Crystal & Space group & System & Method & Remark & Result \\
\hline
wurtzite AlN & P63mc & Si on Al's site next to Zn on Al's site, charge 0, atom: Si with 4 N at 1.73 to 1.79 Å, part of the defect & r2SCAN meta-GGA & - & ground-state partial charge on silicon from Bader analysis 3.05 e \\
α-cristobalite SiO2(101) with 4.9 Si-CH3 per nm² & - & etch step (*O)3Si(CH3) + HF(g) + HF(g) → (*O)2SiF(CH3) + *OH + HF(g) (HF breaking the Si-O back bond, with a second HF as the proton's relay), 1.63 nm² cell & r2SCAN+rVV10 & - & outward dipole difference per cell, μ$_{final}$ − μ$_{initial}$, between the surfaces after and before the step, with any gaseous product desorbed -0.01 e Å \\
ε-TaN(10$\bar{1}$1), N-terminated, with one N at 0.8 Å depth replaced by Cu & - & Cu relaxes off the site & RPBE on rescaled rev-vdW-DF2 geometries & the same calculation in rev-vdW-DF2 missed its lab check on pure metals & substitution energy of Cu for N, Cu from solid Cu, N returned to gaseous NH$_{3}$ minus 3/2 H$_{2}$ 1.43 eV; impurity segregation energy, E(this site) − E(same site type 4.8 Å deep) -4.59 eV \\
amorphous indium gallium zinc oxide with an atomic ratio of In:Ga:Zn = 4:2:3 & - & O atom (bonded to 2 In and 1 Zn; 2.81 Å from the defect) at an O vacancy with one H 2.8 Å away (charge -1; as H on metal; the missing O was bonded to 3 In; the metals nearest to the vacant site are In at 1.9 Å, In at 2.0 Å, In at 2.5 Å, In at 3.1 Å and In at 3.2 Å) & HSE06 on r2SCAN geometries & such values missed their lab check; a learned potential made the glass; metals trap two of the electrons, and in HSE06 such forms are almost never as stable as charge +1 & ¹⁷O NMR quadrupolar coupling parameter C_Q 5.43 MHz \\
NiF$_{2}$ surface with (110) orientation & - & reaction Ni* + 2 F* + 2 HNMe2(g) → Ni vacancy + Ni(NMe2)2(g) + 2 HF(g) at a top Ni atom (originally bonded to 5 F), 1.20 nm² cell & ωB97M-V//r2SCAN+rVV10 & r2SCAN+rVV10 missed its lab check on which materials etch; its electronic state is in doubt & energy of the overall reaction per atom removed 6.68 eV \\
Ni$_{2}$Si & #62 & Fe diffusing by the vacancy mechanism, on Ni's site, paired with a vacancy of Ni, axes b < a < c & optB86b-vdW on r2SCAN geometries & the same calculation in r2SCAN missed its lab check & activation energy for diffusion with a frozen-in vacancy concentration 1.24 eV \\
GaEt3/Ta(110) (clean surface) & - & coverage 0.81 per nm², intact & r2SCAN+rVV10 & at best metastable, as a reacted form is lower in r2SCAN+rVV10 & net Bader charge of the adsorbate -0.86 e; ΔWF on adsorption -0.85 eV \\
otherwise uncovered (110) surface of InSb & - & reaction H2(g) + CH3* → H* + CH4(g) (exchange with a surface group; the molecule's H atom bonds to the surface group's C atom, and the rest of the molecule stays on the surface) at a surface In atom, a neighbouring Sb bears H, 1.80 nm² cell & r2SCAN+rVV10 & - & zero-point vibrational contribution to the activation energy out of the adsorbed precursor state 0.01 eV; ZPE correction to the transition state energy, referenced to the separated reactants 0.06 eV; ZPE shift of the initial-state adsorption energy (before reaction) 0.05 eV; zero-point vibrational contribution to the energy of reaction, from isolated reactants to isolated products 0.14 eV \\